formula; space group; system; method; lowest zone-center optical phonon frequency (negative if imaginary) [1/cm]
LiHfRhPb; F-43m; -; PET-MAD-S 1.6 (machine-learned potential); 125.1
LiZrCu₄; F4̄3m; [110]–[001] shear strain: +1.5%; PET-MAD-S 1.6 (machine-learned potential); 119.7